[DFT-r2SCAN] the coincidence interface of Mo(110) with Ta-terminated WC-type TaN(0001), matched at 15:14 surface cells, rotated by 0.4°, TaN strained by 1.4% and -0.7% (remark: not checked against measurements; an idealized interface): cleavage work within the molybdenum, leaving the interfacial molybdenum layer attached = 6.04 J/m2
[DFT-r2SCAN] 180° polarization domain wall on the (010) plane of orthorhombic HfO₂ (space group No. 29, Pca2_1), with the tetragonal pattern reversed and the polar layers shifted by half a cell (remark: not checked against measurements; the cell's two walls differ): EDW = 364.9 mJ/m², domain-wall migration barrier for a one-step shift of the whole wall, with O staying in its cation tetrahedron = 283.4 mJ/m²
[r²SCAN+rVV10] rutile-type TiO₂ with 1 B and 1 Ta substituted on the Ti sublattice per 8-formula-unit cell, lowest arrangement found, stress-free, space group P1, the ideal rutile cell's axes a ≤ b (remark: not checked against measurements): lattice parameter along the a axis = 4.601 Å, length of lattice vector b = 4.694 Å, unit-cell dimension c = 2.920 Å, volume per f.u. = 31.53 Å³, max(abs(α − 90°), abs(β − 90°), abs(γ − 90°)) = 0.5 deg
[optB88-vdW//rev-vdW-DF2] *CHNH → *HCN + *H on CoSi₂(111) (Si-terminated) (remark: not checked against measurements): reaction energy relative to isolated adsorbed species, without coadsorbate interactions = 0.26 eV